{"compound": "Zr-Zn-Sn compound Zr5Zn2Sn", "space_group": "Fmmm", "system": "neutral Zr-on-Zn antisite defect, 32-atom supercell, referenced to the pure elements", "method": "LDA", "remark": "doubtful: it includes the strain energy of another functional's geometry", "defect formation energy [eV]": 0.2}
{"compound": "Cd2Zn5S6Te", "space_group": "R3m", "system": "neutral vacancy on the S sublattice (site 5 of 6), 42-atom supercell, referenced to the pure elements", "method": "HSE06", "remark": "doubtful: it includes the strain energy of another functional's geometry", "defect formation energy [eV]": 3.5}
{"compound": "lanthanum iridium gallium arsenide (La2Ir4GaAs3)", "space_group": "P-4m2", "system": "neutral vacancy on the Ir sublattice (site 3 of 3), 30-atom supercell, referenced to the pure elements", "method": "r2SCAN", "defect formation energy [eV]": 0.9}
{"compound": "indium gallium aluminum antimonide (InGa4AlSb6)", "space_group": "Pm", "system": "neutral vacancy on the Ga sublattice (site 3 of 4), 24-atom supercell, referenced to the pure elements", "method": "SevenNet-0 (machine-learned potential)", "defect formation energy [eV]": 1.2}
{"compound": "La-Zn-In compound La2Zn2In3", "space_group": "P21/m", "system": "neutral vacancy on the La sublattice (12-fold site), 28-atom supercell, referenced to the pure elements", "method": "HSE06", "remark": "doubtful: it includes the strain energy of another functional's geometry", "defect formation energy [eV]": 3.8}
{"compound": "Mg-Rh-Au compound Mg2RhAu", "space_group": "P4/mmm", "system": "neutral vacancy on the Rh sublattice, 32-atom supercell, referenced to the pure elements", "method": "AM05", "remark": "doubtful: it includes the strain energy of another functional's geometry", "defect formation energy [eV]": 1.3}
{"compound": "Cs2SiH6", "space_group": "Fm-3m", "system": "neutral H interstitial, 36-atom cell, from the pure elements", "method": "vdW-DF", "remark": "doubtful: it includes the strain energy of another functional's geometry", "defect formation energy [eV]": 1.2}
{"compound": "Fe-Pd compound Fe15Pd", "space_group": "Pm-3m", "system": "neutral vacancy on the Fe sublattice (site 2 of 4), iron-rich, 32 atoms/cell", "method": "PBEsol", "defect formation energy [eV]": 2.2}
{"compound": "magnesium vanadium zirconium oxide (MgV2ZrO6)", "space_group": "R3", "system": "neutral interstitial F atom, 40-atom supercell, referenced to the pure elements", "method": "HSE06", "remark": "doubtful: it includes the strain energy of another functional's geometry", "defect formation energy [eV]": -0.7}
{"compound": "TiPdNi4", "space_group": "F-43m", "system": "neutral Pd vacancy, 24-atom cell, from the pure elements", "method": "OFR2", "remark": "doubtful: it includes the strain energy of another functional's geometry", "defect formation energy [eV]": 2.4}
{"compound": "V-Rh compound VRh3", "space_group": "P63/mmc", "system": "neutral vacancy on the Rh sublattice, vanadium-rich, 24 atoms/cell", "method": "LDA", "remark": "doubtful: it includes the strain energy of another functional's geometry", "defect formation energy [eV]": 2.5}
{"compound": "Mg2ScSbO6", "space_group": "R3", "system": "neutral vacancy on the O sublattice (site 2 of 2), 40-atom supercell, referenced to the pure elements", "method": "SevenNet-0 (machine-learned potential)", "defect formation energy [eV]": 5.0}
{"compound": "PbN3Cl", "space_group": "P21/m", "system": "neutral vacancy on the N sublattice (site 3 of 3), 40-atom supercell, referenced to the pure elements", "method": "HSE06", "defect formation energy [eV]": -0.1}
{"compound": "barium osmium antimonide (BaOs4Sb12)", "space_group": "Im-3", "system": "neutral Sb-on-Os antisite defect, 34-atom supercell, referenced to the pure elements", "method": "MACE-MPA-0 (machine-learned potential)", "defect formation energy [eV]": 1.4}
{"compound": "sodium copper sulfide (NaCuS)", "space_group": "P63/mmc", "system": "neutral Na-on-Cu antisite defect, 24-atom supercell, referenced to the pure elements", "method": "AM05", "remark": "doubtful: it includes the strain energy of another functional's geometry", "defect formation energy [eV]": -0.2}
{"compound": "Mg3Zn3S4Te2", "space_group": "P3m1", "system": "neutral vacancy on the Te sublattice (next to 4 Mg), 36-atom supercell, referenced to the pure elements", "method": "LDA", "remark": "doubtful: it includes the strain energy of another functional's geometry", "defect formation energy [eV]": 2.5}
{"compound": "ordered In0.75Al0.25As0.5Sb0.5", "space_group": "P1", "system": "neutral vacancy on the Sb sublattice (next to 1 Al and 3 In), 32-atom supercell, referenced to the pure elements", "method": "BLYP", "remark": "doubtful: it includes the strain energy of another functional's geometry", "defect formation energy [eV]": 1.4}
{"compound": "gallium aluminum arsenide (GaAl5As6)", "space_group": "Pmm2", "system": "neutral Ga-on-Al antisite defect (site 3 of 3), 24-atom supercell, referenced to the pure elements", "method": "PET-OMAD-S (machine-learned potential)", "defect formation energy [eV]": 0.2}
{"compound": "Rh-In compound Rh5In7", "space_group": "I4mm", "system": "neutral vacancy on the In sublattice (site 2 of 3), rhodium-rich, 36 atoms/cell", "method": "HSE06", "remark": "doubtful: it includes the strain energy of another functional's geometry", "defect formation energy [eV]": 1.6}
{"compound": "Ti2Pt3S5Se5", "space_group": "P3m1", "system": "neutral vacancy on the S sublattice (site 2 of 5), 45-atom supercell, referenced to the pure elements", "method": "r²SCAN+D3(BJ)", "defect formation energy [eV]": 2.0}
{"compound": "Pd-Bi compound Pd5Bi2", "space_group": "P-1", "system": "neutral vacancy on the Pd sublattice (site 1 of 4), bismuth-rich, 28 atoms/cell", "method": "PET-MAD-S 1.6 (machine-learned potential)", "defect formation energy [eV]": 0.2}
{"compound": "ordered Sn0.3125Ge0.375Si0.3125", "space_group": "P3m1", "system": "neutral vacancy on the Sn sublattice (next to 3 Ge and 1 Si), 64-atom supercell, referenced to the pure elements", "method": "SevenNet-l3i5 (machine-learned potential)", "defect formation energy [eV]": 1.4}
{"compound": "MgIn2HfO6", "space_group": "R3", "system": "neutral H interstitial, 40-atom cell, from the pure elements", "method": "HSE06", "remark": "doubtful: it includes the strain energy of another functional's geometry", "defect formation energy [eV]": 1.9}
{"compound": "ordered W0.75Mo0.25O2", "space_group": "Cm", "system": "neutral vacancy on the W sublattice (site 1 of 3), 36-atom supercell, referenced to the pure elements", "method": "PBEsol", "defect formation energy [eV]": 0.8}
{"compound": "ordered In0.2Ga0.2Al0.6P", "space_group": "Cm", "system": "neutral vacancy on the P sublattice (site 4 of 5), 30-atom supercell, referenced to the pure elements", "method": "r2SCAN", "defect formation energy [eV]": 4.6}
{"compound": "ordered Sc0.5Ga0.125Al0.375N", "space_group": "Cm", "system": "neutral Ga self-interstitial, 32-atom supercell, referenced to the pure elements", "method": "LDA", "remark": "doubtful: it includes the strain energy of another functional's geometry", "defect formation energy [eV]": 4.8}
{"compound": "ordered Si0.5Ge0.125Sn0.375", "space_group": "P3m1", "system": "neutral Ge-on-Si antisite defect (site 2 of 4), 32-atom supercell, referenced to the pure elements", "method": "r2SCAN", "defect formation energy [eV]": -0.1}
{"compound": "Sc2ZrNiCu2Al3", "space_group": "Amm2", "system": "neutral Zr-on-Cu antisite defect, 36-atom supercell, referenced to the pure elements", "method": "PBEsol", "defect formation energy [eV]": 2.5}
{"compound": "Fe15Co", "space_group": "Pm-3m", "system": "neutral Fe vacancy (site 3 of 4), 32-atom cell, Co-rich", "method": "r2SCAN", "remark": "doubtful: it includes the strain energy of another functional's geometry", "defect formation energy [eV]": 1.9}
{"compound": "ordered Si0.5Ge0.5", "space_group": "Imm2", "system": "neutral vacancy on the Si sublattice (site 3 of 5), silicon-rich, 32 atoms/cell", "method": "r2SCAN", "defect formation energy [eV]": 3.3}
{"compound": "Ca-Ag-Bi compound Ca4Ag3Bi8", "space_group": "P-4m2", "system": "neutral vacancy on the Bi sublattice (site 1 of 4), 30-atom supercell, referenced to the pure elements", "method": "PET-OMAD-S (machine-learned potential)", "defect formation energy [eV]": 0.8}
{"compound": "Ba-Mg-Ga compound BaMg5Ga2", "space_group": "Immm", "system": "neutral vacancy on the Ba sublattice, 32-atom supercell, referenced to the pure elements", "method": "SCAN", "remark": "doubtful: it includes the strain energy of another functional's geometry", "defect formation energy [eV]": 3.2}